Calculations on the aqueous cleavage of the Si-Si bond of SiH(OH)2-SiH3 (a cluster model of silicon) by NH2O⁻ (3 further explicit waters, etchant at 1 mol/L, associative path) with PBE0-D3(BJ)/SMD//B3LYP-D4 (remark: this method missed its lab check) yield a ΔG of the product complex vs. separated reactants (25 °C) of -102.9 kJ/mol.
With r²SCAN+rVV10, we obtain for the reaction OH* + MeOH → OMe* + H2O (surface group's replacement) on hydroxylated monoclinic HfO2(-111), with 2.3 terminal OH and 2.3 bridging OH per nm² (1.31 nm² cell) (remark: not checked against measurements; the barrier may be largely the molecule's release from another site) an Ea (from the adsorbed state) of 0.38 eV, a ΔE‡ relative to separated reactants of -1.11 eV, a backward activation energy from the adsorbed product complex of 0.09 eV and an overall energy barrier including desorption (largest rise from any state to a subsequent one) of 1.45 eV.
With DD-RSH-CAM, we obtain for Pd on Ge's site in Ge4SeS3 (P-1) (an ordered alloy, on the 2i site with 2 S + 1 Se neighbours at a mean 2.48 Å) (remark: less sure for a partly filled d or f shell) a (0/−) thermodynamic transition level above the valence band edge of 0.57 eV, a (0/−) thermodynamic transition level below the conduction band edge of 1.00 eV, a (−/2−) thermodynamic transition level above the valence band edge of 1.00 eV and a (−/2−) thermodynamic transition level below the conduction band edge of 0.57 eV.
With r²SCAN, we obtain for the bound B–vacancy pair, with the vacancy on the Co site, in CoSi2 (Fm-3m) (B in 8-fold Si coordination) a shortest B-Si interatomic distance of 2.28 angstrom and a distance from B to the nearest ideal Co lattice site (vacant) of 0.00 angstrom.
Calculations on RuO(NH2)F3 + NH3 → RuO(NH2)2F2 + HF (gas-phase protonolysis) with CCSD(T)//ωB97X-D3(BJ) (remark: the same calculation in ωB97M-V missed its lab check on transition metals' reaction enthalpies) yield a heat of reaction ΔH at 298 K of -46.7 kJ/mol.
With r²SCAN, we obtain for an O atom (bonded to 1 In and 2 Ga; 3.93 Å from the defect) at an O vacancy (charge +2; the missing O was bonded to 1 In and 2 Ga; nearest metals In at 1.9 Å, Ga at 2.2 Å, Ga at 2.7 Å, Ga at 3.4 Å and Ga at 3.5 Å) in a-In–Ga–Zn–O with cation ratio In:Ga:Zn = 3:2:1 (remark: such values missed their lab check; a learned potential made the glass; includes a lasting rearrangement of the glass) a ¹⁷O quadrupole coupling constant (C_Q) of 4.07 MHz and an electric field gradient asymmetry parameter of 0.66.
With PBEsol ΔSCF on r²SCAN+rVV10 geometries, we obtain for a surface Cu atom (bonded to 8 Cu, and to C of the adsorbate; 0.1 Å above the adsorbate-free surface's top heavy atom; one of 3 alike) beside the adsorbed product of the step CoCp(CO)2 → Co(C5H5)(CO)* + CO* on bare (100)-oriented copper surface (θ = 0.99 nm⁻²) (remark: its lab check passed, but had no case like this; the product may have lower forms) a BE(Cu 2p3/2) relative to the Fermi edge with single-line experimental calibration of 932.87 eV and a copper 2p3/2 core-electron binding energy shift (ΔCEBE) from the same level in the substrate of 0.06 eV.
With ωB97M-V/SMD//B3LYP-D4, we obtain for the aqueous cleavage of the Si-Br bond of Si(SiH3)3-Br (a cluster model of silicon after a halogen's etch) by water (helped by F⁻) (explicit solvation by 3 further H2O, 1 mol dm⁻³ etchant, by an associative mechanism) (remark: this method missed its lab check; rough, as its top isn't a saddle) an activation free energy at 25 °C (largest rise from the reactants or any earlier minimum) of 22.9 kJ/mol, a log10 of the Eyring rate constant per bond (s⁻¹) at 25 °C and 1 M etchant of 8.8 and an Eyring log(k2/M⁻¹ s⁻¹) per bond at 25 °C and infinite dilution of 8.8.
With r²SCAN-D4//ωB97X-D3(BJ), we obtain for the homogeneous gas reaction in which TaHI4 and SiH4 swap ligands to yield TaH2I3 and SiH3I (remark: not checked against measurements) a H(TS) − H(separated reactants) at 298 K on the singlet (S = 0) surface of 83.1 kJ/mol.
Calculations on the band of the bend of SiH bonded to three Si (4 modes per cell) beside the reacting site before the step SiH2Cl2(g) → SiHCl2* + H* (at two neighbouring top atoms (bare Si and bare Si)) on H/Si(111) (H-capped everywhere but the reacting site) (in-plane cell area of 1.2 nm²) with r²SCAN+rVV10 yield an ω_harm (intensity-weighted mean) of 628 cm-1 and a harmonic band position after H → D exchange of 469 cm-1.
Calculations on the reaction of adsorbed hfac with adsorbed CH3OH to give adsorbed Hhfac and adsorbed CH3O on Rh(100) (Hhfac: hexafluoroacetylacetone (enol), hfac: hexafluoroacetylacetonate) with harmonic transition-state theory on RPBE//rev-vdW-DF2 (remark: a lower minimum lies just before the saddle) yield a log10(kf/s⁻¹) at 200 °C, per site at unit coverages of 9.4, a log10(kf/s⁻¹) at 300 °C, per site at unit coverages of 9.7 and a log10(kf/s⁻¹) at 400 °C, per site at unit coverages of 9.9.
Calculations on an H atom (of a hydroxyl; nearest O at 0.979 and 2.12 Å; its O has Ga at 2.15 Å (which has 5 O), In at 2.16 Å (5 O), In at 2.35 Å (6 O)) at interstitial H (charge +1; as a hydroxyl; nearest metals Ga at 2.5 Å, In at 2.6 Å, In at 2.9 Å, Ga at 3.1 Å and Ga at 3.2 Å) in amorphous In-Ga oxide (In:Ga = 1:1) with LAK on r²SCAN geometries (remark: such values missed their lab check, which had only other elements; a learned potential made the glass) yield a ²H quadrupole coupling C_Q (eQV_zz/h) of 0.257 MHz and an electric field gradient asymmetry parameter of 0.07.